Simulation summary

At the DD-PBE0 on HSE06 geometries level, the Li-Li pair (LiGa–LiGa) in β-gallia (C2/m) (charge -1, spin 1/2, on the Ga site with 4 O at a mean 1.84 Å and the Ga site with 4 O at a mean 1.84 Å, about C2 symmetry, nucleus: Ga with 4 O at 1.83 to 1.86 Å, 1.84 Å from the atom with the most spin, mean of 2 alike) (remark: the isotropic part lacks core polarization) shows an A_iso(⁶⁹Ga) of -66.0 MHz and a ⁶⁹Ga anisotropic hyperfine parameter b (A∥ = a + 2b) of 1.24 MHz.

At the HSE06 level, Be on Ga's site next to Ca on Ga's site in wurtzite GaN (P63mc) (charge -1, spin 1/2, about C1 symmetry, nucleus: Ga with 4 N at 1.94 to 1.96 Å, 4.46 Å from the atom with the most spin) (remark: the isotropic part lacks core polarization) shows an A_iso(⁶⁹Ga) of 22.0 MHz and a ⁶⁹Ga anisotropic hyperfine parameter b (A∥ = a + 2b) of 6.85 MHz.